Task: estimate the DFT (PBEsol) result for CsFeF6 (space group R-3m, rhombohedral).
Answer: lowest optical phonon frequency at Γ (imaginary shown as negative) -43.66 1/cm

Q: What does HISS give for LuNiSi (space group I4_1md, tetragonal)?
A: The near-Fermi-level density of states (DOS, window half-width ≈ 0.2 eV) is 0.420 states/eV per atom.

Task: estimate the DFT (PBEsol) result for Na2ScBiSe2S2 (space group P2/m, monoclinic) (+1.5% biaxial strain in (001), no Poisson relaxation) (remark: doubtful).
Answer: electron effective mass m* 0.77 m₀

Q: What does EAM (force field) give for Co5PtPdNi3 (space group Amm2, orthorhombic) (remark: without LO-TO splitting)?
A: The maximum zone-center phonon frequency (no LO-TO splitting) is 290 1/cm.

Task: estimate the PET-OMat-S (machine-learned potential) result for Cd4SnTe5 (space group Imm2, orthorhombic).
Answer: E_f -0.37 eV per atom

Task: estimate the r2SCAN+D4 result for C9H3BCl4F2N2 (space group P-1) (at 3 GPa).
Answer: harmonic average of the effective mass of holes over crystal directions 1.938 m₀

Q: What does HSE06 hybrid DFT give for FeMn3Pd3 (space group P1)?
A: The net magnetic moment μ is 0.00 μB/atom.

Q: What does DFT (PBEsol) give for Cu2MnGa (space group Fm-3m, cubic) (UUDD spin arrangement)?
A: The average nearest-neighbor distance is 2.533 Å.